[r²SCAN] ordered Ge₀.₂₅Si₀.₇₅O₂ (Cmmm, No. 65), neutral Si_{Ge} defect, 48-atom cell: calculated largest spacing between adjacent energy levels near the Fermi level = 4.996 eV, calculated highest occupied to lowest unoccupied eigenvalue gap = 4.996 eV
[B3LYP] AlNi₂Ti₂Sb (R3m, No. 160), neutral V_{Ni} defect (next to 3 Al, 1 Sb and 4 Ti), 24-atom cell: calculated largest spacing between adjacent energy levels near the Fermi level = 0.751 eV, calculated highest occupied to lowest unoccupied eigenvalue gap = 0.751 eV
[HSE] willemite-II trisilicon tetranitride, neutral V_{Si} defect, 28-atom cell: calculated largest spacing between adjacent energy levels near the Fermi level = 3.249 eV, calculated highest occupied to lowest unoccupied eigenvalue gap = 1.324 eV, net spin magnetic moment per cell = 4 μ_B, largest on-site spin moment = 0.518 μ_B [measured: undoped Si3N4 (amorphous): band gap = 5.0 eV (298 K)]
[mBJ] BeSnAs2 (R3m), In substituting for Sn, 1 in 7: calculated largest spacing between adjacent energy levels near the Fermi level = 0.600 eV, calculated highest occupied to lowest unoccupied eigenvalue gap = 0.000 eV
[revPBE+D3(BJ)] Ag₁₆Br₄SI₁₁ (P3m1, No. 156): calculated largest spacing between adjacent energy levels near the Fermi level = 1.210 eV, calculated highest occupied to lowest unoccupied eigenvalue gap = 0.000 eV
[PBE0+D4] boron nitride (BN), 2D slab: calculated largest spacing between adjacent energy levels near the Fermi level = 6.294 eV, calculated highest occupied to lowest unoccupied eigenvalue gap = 6.294 eV
[HSE06@PBE] Cs3As5O9 (P31m): calculated largest spacing between adjacent energy levels near the Fermi level = 4.321 eV, calculated highest occupied to lowest unoccupied eigenvalue gap = 4.321 eV
[HSE06@PBE] ordered Na₃OBr₀.₅Cl₀.₅ (Fm3̄m, No. 225): calculated largest spacing between adjacent energy levels near the Fermi level = 3.684 eV, calculated highest occupied to lowest unoccupied eigenvalue gap = 3.684 eV